First-principles data

crystal  space group  system  method  result
MgTaN₂  P6₃/mmc  -  G0W0@r2SCAN  τe at 2 eV (G₀W₀) 1.0 fs; hot-electron inelastic mean free path at 2 eV calculated with G0W0 0.5 nm; hot-electron inelastic mean free path at 5 eV calculated with G0W0 0.6 nm; hot-hole lifetime at 2 eV (G0W0) 5.8 fs; hole IMFP at 2 eV (G0W0) 1.5 nm
Rh5Si3  Pbam  start: r²SCAN  G0W0@r2SCAN  τe at 2 eV (G₀W₀) 7.1 fs; hot-electron inelastic mean free path at 2 eV calculated with G0W0 3.1 nm; hot-hole lifetime at 2 eV (G0W0) 5.3 fs; hole IMFP at 2 eV (G0W0) 1.0 nm; hot-electron inelastic mean free path at 5 eV calculated with G0W0 1.2 nm
α-WB  I41/amd  -  G0W0@r2SCAN  τe at 2 eV (G₀W₀) 8.6 fs; hot-electron inelastic mean free path at 2 eV calculated with G0W0 4.1 nm; hot-electron inelastic mean free path at 5 eV calculated with G0W0 1.4 nm; hot-hole lifetime at 2 eV (G0W0) 12.9 fs; hole IMFP at 2 eV (G0W0) 7.3 nm
In₃Sn  Pm-3m  -  G0W0@r2SCAN  τe at 2 eV (G₀W₀) 10.6 fs; hot-electron inelastic mean free path at 2 eV calculated with G0W0 15.2 nm; hot-electron inelastic mean free path at 5 eV calculated with G0W0 2.9 nm; hot-hole lifetime at 2 eV (G0W0) 10.9 fs; hole IMFP at 2 eV (G0W0) 13.0 nm
Fe2CoRh  P4/mmm  start: r²SCAN  G0W0@r2SCAN  τe at 2 eV (G₀W₀) 2.6 fs; hot-electron inelastic mean free path at 2 eV calculated with G0W0 1.1 nm; hot-hole lifetime at 2 eV (G0W0) 11.2 fs; hole IMFP at 2 eV (G0W0) 2.6 nm; hot-electron inelastic mean free path at 5 eV calculated with G0W0 1.2 nm; hot-electron mean free path ratio (majority/minority spin) at 2 eV from one-shot GW 25.9
NiAs-type scandium monotelluride  -  -  G0W0@r2SCAN  τe at 2 eV (G₀W₀) 1.5 fs; hot-electron inelastic mean free path at 2 eV calculated with G0W0 0.4 nm; hot-electron inelastic mean free path at 5 eV calculated with G0W0 0.6 nm; hot-hole lifetime at 2 eV (G0W0) 15.9 fs; hole IMFP at 2 eV (G0W0) 7.3 nm
PtAu₄  R-3m  -  G0W0@r2SCAN  τe at 2 eV (G₀W₀) 14.3 fs; hot-electron inelastic mean free path at 2 eV calculated with G0W0 18.7 nm; hot-electron inelastic mean free path at 5 eV calculated with G0W0 3.8 nm; hot-hole lifetime at 2 eV (G0W0) 7.2 fs; hole IMFP at 2 eV (G0W0) 2.6 nm
Lu3HfN4  Cmmm  start: r²SCAN  G0W0@r2SCAN  τe at 2 eV (G₀W₀) 8.0 fs; hot-electron inelastic mean free path at 2 eV calculated with G0W0 6.2 nm; hot-electron inelastic mean free path at 5 eV calculated with G0W0 1.7 nm